Formula  System  Theory  Remark  BE(C 1s) relative to the Fermi edge with single-line experimental calibration [eV]
pristine tungsten (110) substrate  C atom (in C4O4W; bonded to O and W, and to 2 W of the surface) of the adsorbed product of the step W(CO)5* → W(CO)4* + CO* (earlier: W(CO)6 dissociates at its bond to CO), θ = 0.88 nm⁻²  RPBE ΔSCF on r2SCAN+rVV10 geometries  its lab check passed, but had no case like this; the product may have lower forms  284.47
0.5 ML O(3-fold hollow)/Mo(110)-(2×1)  C atom (in C4H9O; bonded to 3 H and C; one of 3 alike) of reacted Hf(OtBu)4 (split into C12H27HfO3 (on O) and C4H9O (on Mo)), θ = 0.55 nm⁻²  PBEsol ΔSCF on r2SCAN+rVV10 geometries  its lab check passed, but had no case like this; other products may be lower  284.25